1. La3Ga2Se7 (P3): r2SCAN+rVV10 cell volume per atom 26.2 A^3/atom